Simulation summary

trigonal Cu2Al3(0001) slab (P-3m1, #164), 5.1 Å thick layer | revPBE (remark: doubtful: it includes the strain energy of another functional's geometry) | specific surface energy: 1.0 J/m²
orthorhombic ordered Ge0.5Si0.5O2(010) slab (Cmmm, #65), 12.3 Å thick layer | MS2 (remark: doubtful: it includes the strain energy of another functional's geometry) | specific surface energy: 1.2 J/m²
orthorhombic ordered Zr0.5Ti0.5Si(100) slab (Pmn21, #31), 7.4 Å thick layer | MACE-MPA-0 (machine-learned potential) | specific surface energy: 1.9 J/m²
t-hafnium oxide(100) slab, 12.6 Å thick layer | SevenNet-l3i5 (machine-learned potential) | specific surface energy: 1.2 J/m²